Calculations on Zn$_{4}$Rh$_{8}$CdMgGe$_{2}$ (space group I4/mmm) with PBEsol yield a ΔE$_{f}$ of -0.48 eV atom⁻¹.
Calculations on a Bi-on-Mo substitution (Bi$_\text{Mo}$) in VMoS$_{2}$Se$_{2}$ (space group P$\bar{6}$m2) (1 in every 4 substituted) with rVV10 yield a DOS within ~0.4 eV of E$_{F}$ of 0.626 states/eV per atom, a spin polarization P close to the Fermi level of -17.00 %, a total spin moment m$_{s}$ of the cell of 2.965 Bohr magnetons and a largest local spin magnetic moment μ$_{spin}$ of 0.711 Bohr magnetons.
Calculations on Ag2Al (space group P4/nmm) with r²SCAN+SOC yield a cell volume per atom of 16.8 Å3/atom.
Calculations on the (11-20) surface of CsSnSb (space group P63mc) (4.5 Å film) with HSE06 yield an electron affinity χ of 1.82 eV.